Simulation summary

With r²SCAN+rVV10 shifted to the HSE06 gap, we obtain for C6H7AuN4 (#2) a refractive index at 589 nm in a direction 12° from the b axis of 1.62, an index of refraction at 589 nm along a principal axis tilted 35° from a of 1.79 and an index of refraction at 589 nm for light polarized 44° from the c-axis of 1.99.
Calculations on K2Y2NpSe6 (#12) with r²SCAN+rVV10 shifted to the HSE06 gap yield an index of refraction at 589 nm for light polarized perpendicular to the ab-plane of 2.20, a RI at 589 nm (along a) of 2.46 and an index of refraction along b at a wavelength of 589 nm of 2.46.
With r²SCAN+rVV10 shifted to the HSE06 gap, we obtain for TlHBr (#71) a RI at 589 nm (along a) of 2.20, an index of refraction along b at a wavelength of 589 nm of 2.21 and a refractive index for 589 nm light polarised parallel to the c-axis of 2.12.
Calculations on (NH4)3Al2(PO4)3 (#15) with r²SCAN shifted to the HSE06 gap yield a refractive index for 589 nm light polarised parallel to the c-axis of 1.56, a refractive index at 589 nm normal to the bc plane of 1.57 and an index of refraction along b at a wavelength of 589 nm of 1.59.
Calculations on Bi14O16(SeO4)5 (C2) with r²SCAN shifted to the HSE06 gap yield an index of refraction at 589 nm for light polarized perpendicular to the ab-plane of 2.20, an index of refraction along b at a wavelength of 589 nm of 2.25 and a RI at 589 nm (along a) of 2.27.
With r²SCAN shifted to the HSE06 gap, we obtain for YbYS3 (#63) a RI at 589 nm (along a) of 1.56, an index of refraction along b at a wavelength of 589 nm of 2.50 and a refractive index for 589 nm light polarised parallel to the c-axis of 1.44.
Calculations on Fe2VS3 (P21/m) with r²SCAN+rVV10 shifted to the HSE06 gap yield an index of refraction at 589 nm for light polarized 38° from the c-axis of 3.12, an index of refraction at 589 nm along a principal axis tilted 46° from a of 3.62 and an index of refraction along b at a wavelength of 589 nm of 4.33.
With r²SCAN shifted to the HSE06 gap, we obtain for Ag2CdSiO4 (#82) a n_⊥c (λ = 589 nm) of 2.10 and a refractive index for 589 nm light polarised parallel to the c-axis of 2.08.
With r²SCAN+rVV10 shifted to the HSE06 gap, we obtain for Rb4Y3ScS8 (#166) a n_⊥c (λ = 589 nm) of 2.31 and a refractive index for 589 nm light polarised parallel to the c-axis of 2.20.
Calculations on Ba3(VO)2(PO4)4 (#2) with r²SCAN shifted to the HSE06 gap yield an index of refraction at 589 nm for light polarized 37° from the c-axis of 1.87, a refractive index at 589 nm in a direction 50° from the b axis of 1.92 and an index of refraction at 589 nm along a principal axis tilted 29° from a of 1.96.
Calculations on Na6Co(SO4)4·4H2O (#2) with r²SCAN+U shifted to the HSE06 gap yield a refractive index at 589 nm in a direction 28° from the b axis of 1.53, an index of refraction at 589 nm along a principal axis tilted 41° from a of 1.54 and a refractive index (589 nm, nearly ⊥ ab plane) of 1.56.
With r²SCAN+rVV10 shifted to the HSE06 gap, we obtain for C13H9BrN2 (#2) an index of refraction at 589 nm along a principal axis tilted 3° from a of 1.60, a refractive index (589 nm, nearly ⊥ ab plane) of 2.05 and a n(589 nm, E nearly ⊥ ac) of 3.34.
Calculations on La3O3Se (#148) with r²SCAN shifted to the HSE06 gap yield a n_⊥c (λ = 589 nm) of 1.98 and a refractive index for 589 nm light polarised parallel to the c-axis of 1.81.
With r²SCAN+U shifted to the HSE06 gap, we obtain for Na2NiF5 (#15) a refractive index for 589 nm light polarised parallel to the c-axis of 1.44, an index of refraction along b at a wavelength of 589 nm of 1.54 and a refractive index at 589 nm normal to the bc plane of 1.55.
With r²SCAN shifted to the HSE06 gap, we obtain for CsNa2Cu3P2 (R-3m) a n_⊥c (λ = 589 nm) of 4.70 and a refractive index for 589 nm light polarised parallel to the c-axis of 3.04.
With r²SCAN shifted to the HSE06 gap, we obtain for RbH2Cl3 (#15) an index of refraction at 589 nm for light polarized 34° from the c-axis of 1.52, an index of refraction along b at a wavelength of 589 nm of 1.64 and an index of refraction at 589 nm along a principal axis tilted 12° from a of 1.67.
With r²SCAN+rVV10 shifted to the HSE06 gap, we obtain for K2TiSeS2 (#63) a RI at 589 nm (along a) of 2.35, an index of refraction along b at a wavelength of 589 nm of 2.59 and a refractive index for 589 nm light polarised parallel to the c-axis of 3.57.
Calculations on Y3VO6 (#36) with r²SCAN+U shifted to the HSE06 gap yield a RI at 589 nm (along a) of 1.99, an index of refraction along b at a wavelength of 589 nm of 2.02 and a refractive index for 589 nm light polarised parallel to the c-axis of 2.06.
With r²SCAN+U+rVV10 shifted to the HSE06 gap, we obtain for VBr2Cl (#63) a RI at 589 nm (along a) of 2.16, an index of refraction along b at a wavelength of 589 nm of 2.00 and a refractive index for 589 nm light polarised parallel to the c-axis of 2.23.
Calculations on Sr2LuRuO6 double perovskite with r²SCAN shifted to the HSE06 gap yield an index of refraction at 589 nm along a principal axis tilted 11° from a of 2.40, an index of refraction along b at a wavelength of 589 nm of 2.40 and an index of refraction at 589 nm for light polarized 24° from the c-axis of 2.44.
Calculations on C10H10N4O2 (#2) with r²SCAN+rVV10 shifted to the HSE06 gap yield an index of refraction at 589 nm along a principal axis tilted 23° from a of 1.55, an index of refraction at 589 nm for light polarized 47° from the c-axis of 1.98 and a refractive index at 589 nm in a direction 34° from the b axis of 2.43.
With r²SCAN shifted to the HSE06 gap, we obtain for BaPbSn (#156) a n_⊥c (λ = 589 nm) of 4.31 and a refractive index for 589 nm light polarised parallel to the c-axis of 3.42.
With r²SCAN+rVV10 shifted to the HSE06 gap, we obtain for K2TlRhCl6 (#148) a n_⊥c (λ = 589 nm) of 2.14 and a refractive index for 589 nm light polarised parallel to the c-axis of 2.07.
With r²SCAN+U shifted to the HSE06 gap, we obtain for Ba7Cr(BO3)6 (#2) an index of refraction at 589 nm along a principal axis tilted 51° from a of 1.81, an index of refraction at 589 nm for light polarized 30° from the c-axis of 1.81 and a refractive index at 589 nm in a direction 15° from the b axis of 2.43.
Calculations on RbAgFeCl5 (C2/c) with r²SCAN+U+rVV10 shifted to the HSE06 gap yield an index of refraction at 589 nm for light polarized 10° from the c-axis of 1.52, an index of refraction at 589 nm along a principal axis tilted 34° from a of 2.21 and a refractive index at 589 nm in a direction 14° from the b axis of 2.32.
Calculations on In3AlSb4 (I-42m) with r²SCAN+rVV10 shifted to the HSE06 gap yield a n_⊥c (λ = 589 nm) of 5.04 and a refractive index for 589 nm light polarised parallel to the c-axis of 4.97.
Calculations on K3TaSe2S2 (#42) with r²SCAN+rVV10 shifted to the HSE06 gap yield a RI at 589 nm (along a) of 2.19, an index of refraction along b at a wavelength of 589 nm of 2.24 and a refractive index for 589 nm light polarised parallel to the c-axis of 2.19.
Calculations on K2Mg2BiSb (#99) with r²SCAN shifted to the HSE06 gap+SOC yield a n_⊥c (λ = 589 nm) of 3.57 and a refractive index for 589 nm light polarised parallel to the c-axis of 3.39.
Calculations on ScNbCo2Sb2 (#31) with r²SCAN shifted to the HSE06 gap yield a RI at 589 nm (along a) of 5.63, an index of refraction along b at a wavelength of 589 nm of 5.73 and a refractive index for 589 nm light polarised parallel to the c-axis of 5.67.
Calculations on BeBrCl (#46) with r²SCAN+rVV10 shifted to the HSE06 gap yield a RI at 589 nm (along a) of 1.77, an index of refraction along b at a wavelength of 589 nm of 1.73 and a refractive index for 589 nm light polarised parallel to the c-axis of 1.73.
With r²SCAN+rVV10 shifted to the HSE06 gap, we obtain for ZnGeF4 (#15) an index of refraction at 589 nm along a principal axis tilted 24° from a of 1.70, an index of refraction along b at a wavelength of 589 nm of 1.73 and an index of refraction at 589 nm for light polarized 16° from the c-axis of 1.80.
Calculations on CsPuGeS4 (P-1) with r²SCAN+rVV10 shifted to the HSE06 gap yield an index of refraction at 589 nm for light polarized 31° from the c-axis of 2.10, a refractive index at 589 nm in a direction 18° from the b axis of 2.19 and an index of refraction at 589 nm along a principal axis tilted 8° from a of 2.24.